DFT results

Formula	Case	Theory	Remark	Energy relative to Ab Bc stacking [meV per unit cell]	Interlayer spacing d (between the facing atomic planes) [angstrom]
parallel bilayer of BN in Ab Ab stacking	anion sites in capitals, lowest plane first, at a biaxial strain of -2%	rev-vdW-DF2	not checked against measurements; sensitive to the choice of valence shells	24.20	3.541